SCAN+rVV10 gives a neutral vanadium-on-Ru antisite defect (site 1 of 3) in intermetallic V2Ru3Ir3 [Pm, #6] (32-atom cell, from the pure elements) (remark: doubtful: it includes the strain energy of another functional's geometry) an energy of formation of -0.74 eV. PET-MAD-S 1.6 (machine-learned potential) predicts that the point defect V_Ge (q = 0) (site 2 of 3) in calcium iridium gold germanide (Ca2Ir3AuGe4) [P-4m2, #115] (40-atom cell, from the pure elements) has an energy of formation of 1.79 eV. DFT (r2SCAN) predicts that the point defect N_i (q = 0) in gold copper germanide (Au8CuGe2) [C2/m, #12] (33-atom cell, from the pure elements) (remark: doubtful: the cell, or its vacuum, may be too small for this result) has an energy of formation of 2.03 eV. hybrid DFT (HSE06) gives a neutral In vacancy (next to 10 In and 2 Mg) in MgIn7 [Fm-3m] (32-atom cell, Mg-rich) (remark: doubtful: it includes the strain energy of another functional's geometry) an energy of formation of 0.15 eV. PET-OMat-S (machine-learned potential) gives a neutral Ir vacancy (site 2 of 2) in MoIr6Rh [P-6m2] (24-atom cell, from the pure elements) an energy of formation of 2.02 eV. mBEEF gives the point defect v_W (q = 0) (site 3 of 3) in vanadium tungsten nitride (VWN2) [P3m1, #156] (48-atom cell, from the pure elements) (remark: doubtful: it includes the strain energy of another functional's geometry) an energy of formation of -1.43 eV. r²SCAN+rVV10 predicts that the point defect C_i (q = 0) in intermetallic Fe3Co4 [I4/mmm, #139] (35-atom cell, Fe-rich) (remark: doubtful: it includes the strain energy of another functional's geometry) has an energy of formation of 2.14 eV. hybrid DFT (HSE06) predicts that the point defect V_Au (q = 0) (site 2 of 4) in intermetallic YTiAu6 [Pmm2, #25] (32-atom cell, from the pure elements) (remark: doubtful: it includes the strain energy of another functional's geometry) has an energy of formation of 1.39 eV. DFT (r2SCAN) predicts that the point defect Ge_Co (q = 0) in cobalt gallium germanide (Co2GaGe) [Fm-3m, #225] (32-atom cell, from the pure elements) (remark: doubtful) has an energy of formation of 3.25 eV. DFT (r2SCAN) predicts that the point defect V_Ru (q = 0) in titanium ruthenium germanide (TiRuGe) [Pnma, #62] (24-atom cell, from the pure elements) has an energy of formation of 1.69 eV. DFT-PBEsol gives a neutral Nb-on-Ru antisite in NbRu2Fe [Fm-3m] (32-atom cell, from the pure elements) an energy of formation of 0.52 eV. r²SCAN+D3(BJ)-ATM predicts that the point defect H_i (q = 0) in NaCl-type strontium sulphide (32-atom cell, S-rich) has an energy of formation of 1.97 eV. vdW-DF-cx gives the point defect V_In (q = 0) (next to 1 Hg, 2 Se and 3 Te) in In4HgSeTe2 [P2/m, #10] (32-atom cell, from the pure elements) (remark: doubtful: it includes the strain energy of another functional's geometry) an energy of formation of 1.00 eV. r²SCAN+rVV10 gives the point defect W_Mo (q = 0) (next to 3 S and 3 Te) in WMo2S5Te [P3m1, #156] (36-atom cell, from the pure elements) an energy of formation of 0.45 eV. hybrid DFT (HSE06) gives the point defect V_O (q = 0) (next to 1 Cd, 2 In and 1 Mg) in magnesium cadmium indium oxide (MgCdIn4O8) [C2/m, #12] (28-atom cell, from the pure elements) (remark: doubtful: it includes the strain energy of another functional's geometry) an energy of formation of 3.43 eV. TM gives the point defect H_i (q = 0) in intermetallic Ta8Pt [I4/mmm, #139] (27-atom cell, Ta-rich) (remark: doubtful: it includes the strain energy of another functional's geometry) an energy of formation of -0.30 eV. PET-MAD-S 1.6 (machine-learned potential) gives the point defect Sc_Zr (q = 0) in intermetallic ScZrPd4Ga2 [P-6m2, #187] (32-atom cell, from the pure elements) an energy of formation of -0.37 eV. r²SCAN+SOC predicts that the point defect V_In (q = 0) (7-fold site) in intermetallic Ba3Mg2In7 [C2/m, #12] (36-atom cell, from the pure elements) (remark: doubtful: it includes the strain energy of another functional's geometry) has an energy of formation of 1.10 eV. hybrid DFT (HSE06) gives the point defect Mg_Zn (q = 0) (site 2 of 3) in magnesium cadmium zinc sulfide (MgCd2Zn3S6) [P3m1, #156] (48-atom cell, from the pure elements) (remark: doubtful: it includes the strain energy of another functional's geometry) an energy of formation of -1.20 eV. r²SCAN+SOC predicts that the point defect C_N (q = 0) (site 2 of 6) in Hf6ZrCN6 [R3m, #160] (56-atom cell, from the pure elements) (remark: doubtful: it includes the strain energy of another functional's geometry) has an energy of formation of 0.96 eV. GAM gives a neutral Mo-on-Mg antisite in MgZr2Mo [P4/mmm] (32-atom cell, from the pure elements) (remark: doubtful: it includes the strain energy of another functional's geometry) an energy of formation of 0.80 eV. DFT (LDA) predicts that the point defect V_At (q = 0) in La2Cl5At [Pm, #6] (32-atom cell, from the pure elements) (remark: doubtful: it includes the strain energy of another functional's geometry) has an energy of formation of 3.23 eV. hybrid DFT (HSE06) predicts that the point defect O_i (q = 0) in intermetallic La7YCo3 [P3, #143] (33-atom cell, from the pure elements) (remark: doubtful: it includes the strain energy of another functional's geometry) has an energy of formation of -5.40 eV. DFT (r2SCAN) predicts that the point defect Se_S (q = 0) (next to 4 Cd) in MgCd3S2Se2 [Amm2, #38] (32-atom cell, from the pure elements) has an energy of formation of 0.16 eV.